Computed values

According to PW91, CoN (F-43m) (remark: doubtful: it includes the strain energy of another functional's geometry) has a formation enthalpy of 0.0 eV per atom. According to PET-OMat-S (machine-learned potential), GeSn2N4 (R3m, rhombohedral) has a formation enthalpy of 0.2 eV per atom. At the DFT-PBEsol level, In2Ga2P3As (Amm2) shows a direction-averaged hole mass mh (harmonic mean) of 0.117 m_e, a Voigt–Reuss–Hill shear modulus of 38.38 GPa, an E_VRH of 97.58 GPa, a Poisson's ratio (Voigt–Reuss–Hill average) of 0.271, a Vickers hardness HV from an empirical formula of 5.796 GPa and a longitudinal wave speed cL in a polycrystal of 5.054 km s⁻¹. At the DFT-PBE level, InGaAl2SiO8 (Cm, monoclinic) shows a ρ of 4.688 g cm⁻³, an avg. NN distance rNN of 1.854 angstrom, a lattice parameter a of 12.39 angstrom, a lattice parameter b of 2.961 angstrom, a lattice parameter c of 9.518 angstrom and a lattice angle β of the conventional cell of 126.8 degrees. According to DFT (LDA), MnNiCl2I2 (Cm, monoclinic) has a maximum atom-resolved spin moment of 4.425 Bohr magnetons. At the DFT (r2SCAN) level, Mn2Fe2Co (C2/m, monoclinic) shows a mean density of states in a window of roughly ±0.2 eV centred on EF of 0.866 states/eV per atom, a spin polarization near the Fermi level of 46.94 % and a maximum atom-resolved spin moment of 2.480 Bohr magnetons. According to PBE+D3(BJ), a two-dimensional crystal of SO6I2 (C2/c, monoclinic) (1 layer thick) has a CBM depth below vacuum of 5.3 eV. According to DFT-PBE, Lu2GeSiO7 (Cm, monoclinic) has a ρ of 6.422 g cm⁻³, an avg. NN distance rNN of 1.783 angstrom, a lattice parameter a of 6.820 angstrom, a lattice parameter b of 8.962 angstrom, a lattice parameter c of 4.876 angstrom and a lattice angle β of the conventional cell of 102.5 degrees.